Computed values

SnLa$_2$O$_2$ (I4/mmm, tetragonal) by DFT-r2SCAN → lowest optical vibration at Γ 65 cm⁻¹, highest vibration at Γ, without the longitudinal shift 450 cm⁻¹
Sc2SnO2 (I4/mmm) by DFT-r2SCAN → lowest optical vibration at Γ 58 cm⁻¹, highest vibration at Γ, without the longitudinal shift 627 cm⁻¹
triclinic V$_2$NiO$_6$ by r2SCAN+U → lowest optical vibration at Γ 112 cm⁻¹
Ga$_2$Co$_2$Ge (P$\bar{3}$m1, trigonal) by DFT-r2SCAN → lowest optical vibration at Γ 144 cm⁻¹, highest vibration at Γ, without the longitudinal shift 283 cm⁻¹